First-principles data

At the hybrid DFT (HSE06) level, orthorhombic P<sub>2</sub>Sb<sub>2</sub>Ti (space group Amm2) (remark: doubtful: the cell and its end members may not have kept one structure) shows an excess enthalpy over a mechanical mixture of Cmmm TiP<sub>4</sub> and Cmmm TiSb<sub>4</sub> of 18.07 meV atom⁻¹.